Simulation summary

When the (11-20) surface of Ti4CuGaN2 (P-6m2) (4.4 Å film) is calculated with LDA (remark: doubtful: it includes the strain energy of another functional's geometry), the E_surf is 2.45 J m⁻².
We ran r2SCAN on a neutral C interstitial in CeC3O6H3 (R3m) (26-atom cell, from the pure elements) (remark: doubtful: it includes the strain energy of another functional's geometry) and found that its energy of formation is 2.85 eV.
We ran r2SCAN on the (001) surface of Ca2NbN3 (C2/c) (10.5 Å film) and found that its EA is 1.66 eV.
When neutral antisite Sc on the Ga sublattice in ScRu2Ga2 (P4/mbm) (30-atom cell, from the pure elements) is calculated with HSE06 (remark: doubtful: it includes the strain energy of another functional's geometry), the energy of formation is 0.55 eV.
We ran MS0 on an YbNi2B2C(100) slab (I4/mmm) (5.2 Å film) and found that its vacuum work function is 3.91 eV.
When a neutral S vacancy defect (next to 1 Nb and 2 Ta) in Ta2NbMoS8 (Pmm2) (24-atom cell, from the pure elements) is calculated with rVV10, the energy of formation is 2.59 eV.
We ran HSE06 on Si substituting for Ga in Ta4GaC3 (P63/mmc) (25% Si) and found that its electronic DOS in a window of about ±0.4 eV centered on the Fermi energy is 0.270 states/eV per atom.
We ran LDA on Bi2In2Te3S3 (Pm) and found that its volume is 27.4 A^3/atom.
When a neutral Au vacancy defect in PtAuBi6 (C2/m) (32-atom cell) is calculated with r2SCAN, the average outward displacement of the defect's nearest neighbors is -0.162 Å and the maximum atomic displacement in the host lattice is 0.203 Å.
When the (110) surface of LaRhGe (I41md) (4.6 Å film) is calculated with HISS+SOC, the vacuum work function is 3.10 eV.
When a HfV6Ge6(10-11) slab (P6/mmm) (11.7 Å film) is calculated with r2SCAN+SOC (remark: doubtful: it includes the strain energy of another functional's geometry), the E_surf is 1.99 J m⁻².
When Hf substituting for Sb in Cu3SbS4 (Pmn21) (1 in 4) is calculated with r2SCAN+SOC, the electronic DOS in a window of about ±0.4 eV centered on the Fermi energy is 0.347 states/eV per atom.
We ran HSE06 on a Ti4CrN5(110) slab (I4/mmm) (8.4 Å film) (remark: not the ground state) and found that its theoretical bandgap is 0.00 eV.
When Co5GaBC (Imm2) is calculated with PBEsol, the volume is 9.4 A^3/atom.
When a neutral Na vacancy defect (site 2 of 2) in Na2LiTlCl6 (R3) (40-atom cell, from the pure elements) is calculated with HSE06 (remark: doubtful: it includes the strain energy of another functional's geometry), the energy of formation is 5.78 eV.
We ran r2SCAN on Ca5PdGa2 (Fmmm) and found that its electronic DOS in a window of about ±0.4 eV centered on the Fermi energy is 0.709 states/eV per atom.
When the (101) surface of WRu3Si2 (P4/mmm) (11.0 Å film) is calculated with HSE06, the vacuum work function is 4.32 eV.
We ran PBEsol on a Sc5Zn4Al(101) slab (P4/mmm) (13.0 Å film) and found that its electronic DOS in a window of about ±0.2 eV centered on the Fermi energy is 1.012 states/eV per atom.
We ran HSE06+D3(BJ) on IrSnS4 (P2/m) and found that its electronic DOS in a window of about ±0.2 eV centered on the Fermi energy is 0.303 states/eV per atom.
We ran HSE06 on a Ca2MgO3(11-20) slab (P-3m1) (4.9 Å film) and found that its ionization energy is 4.41 eV.
We ran r2SCAN on B12SbP (R3m) (remark: doubtful: it includes the strain energy of another functional's geometry) and found that its mixing enthalpy with respect to R-3m B6Sb and R-3m B6P is 22.88 meV atom⁻¹.
We ran HSE06 on a neutral Te vacancy defect (site 1 of 4) in Cd7SSe2Te4 (Cm) (28-atom cell) and found that its theoretical maximum bandgap in the neighbourhood of the Fermi energy is 1.563 eV and its theoretical occupied-unoccupied gap is 1.563 eV.
We ran MACE-MPA-0 (machine-learned potential) on an Y4AlSe2(110) slab (Cmcm) (7.6 Å film) and found that its E_surf is 0.97 J m⁻².
When a neutral Se-on-Te antisite in Cu2HgSnSe2Te2 (Fmm2) (32-atom cell, from the pure elements) is calculated with r2SCAN+D3(BJ)-ATM, the energy of formation is -0.31 eV.
We ran PBEsol on Al substituting for Sn in Y4SnBi2 (I-42d) (1 in 4) and found that its electronic DOS in a window of about ±0.4 eV centered on the Fermi energy is 0.833 states/eV per atom.
When a sheet of GaS2 (P-1) (2 layers) is calculated with MGGAC, the theoretical bandgap is 2.00 eV.
When Pb substituting for Bi (site 2 of 2) in CsBi2Br7 (P-1) (1 in 8) is calculated with SevenNet-0+D3(BJ) (machine-learned potential), the substitution energy is -0.04 eV.
We ran HSE06 on Sc4PdAg3 (P4/mmm) and found that its electronic DOS in a window of about ±0.4 eV centered on the Fermi energy is 0.598 states/eV per atom.
We ran LDA on PbAtI (Cm) and found that its mh* (harmonic average over directions) is 0.447 m0, its G_VRH is 7.98 GPa, its Young's modulus E in the Hill approximation is 20.69 GPa, its largest normal-mode wavenumber at the simulation cell's Brillouin-zone center is 123.9 1/cm and its Poisson's ratio from the Hill-averaged bulk and shear moduli is 0.297.
We ran r2SCAN+D4 on neutral antisite Te on the Br sublattice in Sr2TeBr2 (R-3m) (35-atom cell) and found that its theoretical maximum bandgap in the neighbourhood of the Fermi energy is 2.502 eV and its theoretical occupied-unoccupied gap is 0.518 eV.
When a La4YCu5(110) slab (P4/mmm) (7.5 Å film) is calculated with r2SCAN (remark: doubtful: the cells may differ in a second way, such as a distortion that only some of them made, so their differences needn't come from the stated change), the average nearest-neighbor distance is 2.981 Å.
We ran r2SCAN on Zr5In3 (Cmmm) and found that its enthalpy of formation is -0.33 eV atom⁻¹.